Calculated properties

Compound & System & Method & Remark & Result \\
\hline
O vacancy with added N near the interface of nitrided SiO2 on the polar faces of 4H-SiC & 0.9 Å into the amorphous SiO2 from interface 1, the Si face, (0001), of 4H-SiC against nitrided SiO2 & HISS & one site in one model; not checked against measurements & binding energy E$_b$ referenced to an isolated N atom, positive for a bound state, with the defect charge unchanged at 0 5.13 eV; N removal energy referenced to the free atom at E$_F$ = (E$_c$ + E$_v$)/2 of 4H-SiC (positive if bound) 5.19 eV; energy gain on capture of a neutral N atom from vacuum (Fermi level at the 4H-SiC conduction-band minimum, positive if exothermic) 7.02 eV \\
an O vacancy with added N near the interface of amorphous HfO2 on amorphous In3GaZn2O8 & 2.9 Å into the amorphous In3GaZn2O8 from interface 1 & DFT (r2SCAN) & one site in one model; includes a wider rearrangement of the stack; a lower structure may be missing; the passivant doesn't stay bonded at the defect; its depth differs with its charge; not checked against measurements & dissociation energy for release of a free N atom, E$_F$ = E$_{VBM}$ of a-In$_3$GaZn$_2$O$_8$ 2.54 eV \\
vacancy on an O site with N incorporated, near the interface of Al$_2$O$_3$ on 4H-SiC(0001) & 0.8 Å into the amorphous Al2O3 from interface 1, the Si face, (0001), of 4H-SiC against Al2O3 & hybrid DFT (HSE06) & one site in one model; includes a wider rearrangement of the stack; not checked against measurements & binding energy E$_b$ referenced to an isolated N atom, positive for a bound state, with the defect charge unchanged at 0 5.69 eV; N removal energy referenced to the free atom at E$_F$ = (E$_c$ + E$_v$)/2 of 4H-SiC (positive if bound) 6.32 eV; energy gain on capture of a neutral N atom from vacuum (Fermi level at the 4H-SiC conduction-band minimum, positive if exothermic) 7.88 eV \\
an O vacancy with added N near the interface of amorphous SiO2 on amorphous InGaZnO4 & 5.6 Å into the amorphous SiO2 from interface 1 & HISS & one site in one model; a lower state of another sort isn't counted; not checked against measurements & binding energy E$_b$ referenced to an isolated N atom, positive for a bound state, with the defect charge unchanged at +2 0.30 eV; energy required to remove the N atom to a free atom, with the Fermi level at midgap of amorphous InGaZnO$_4$ 0.32 eV; binding energy with respect to atomic N (positive = exothermic binding) at E$_F$ = E$_C$ of amorphous InGaZnO$_4$ 3.90 eV \\